Crystal	Space group	Theory	Modulus of elasticity in shear [GPa]	Young's modulus [GPa]
MnCoCuGe2	Pmma	r²SCAN	73	186
monoclinic Ni$_4$Ge$_3$Si	P2$_1$/m	r²SCAN	75	195
trigonal Cd$_2$AlSbSe$_2$	P3m1	r2SCAN+rVV10	20	53
hexagonal SrNi$_2$Ge	P6$_3$/mmc	PBEsol	36	94
orthorhombic K$_2$ZnTiO$_4$	Pca2$_1$	r²SCAN	24	63
monoclinic ErCuW$_2$O$_8$	P2/c	r²SCAN	39	104
beta-V$_4$As$_3$	-	r²SCAN	80	193
tetragonal Ti$_6$CN$_2$	P4$_2$/mnm	r²SCAN	131	326